Simulation summary

an isolated TiO₂(100) slab of 8 cation layers cleaved from bulk anatase (I41/amd) (2×1 cell, with 2 NH3 taken up on each face per 72 Å² cell) was studied in one-shot HSE06 on r2SCAN+rVV10 orbitals and geometries (remark: not checked against measurements; these methods wrongly put other TiO2 phases below rutile), where its ΔE vs. bulk rutile (P42/mnm) + free NH₃ at 0 K equals 18.3 meV per cation and its bulk transformation energy from rutile (P42/mnm) to the polymorph from which the slab was cut equals -90.5 meV per cation.